* AlSiAsO$_{6}$ in P4$_{2}$nm, tetragonal, fluorine interstitial defect (F$_{\mathrm{i}}$): r2SCAN, against HSE06's band edges defect's donor level, below the conduction-band bottom 2.38 eV, defect's acceptor level, above the valence-band top 2.35 eV, defect's deepest level, from the nearer band edge 2.35 eV
* LiGaZrSn$_{2}$Ta$_{2}$O$_{13}$ in C222$_{1}$, orthorhombic, hydrogen interstitial defect (H$_{\mathrm{i}}$): r2SCAN, against HSE06's band edges defect's donor level, below the conduction-band bottom 0.11 eV, defect's deepest level, from the nearer band edge 0.11 eV, defect's acceptor level, above the valence-band top 3.98 eV, formation energy of interstitial H⁺ at the valence-band top, from H2 gas -2.20 eV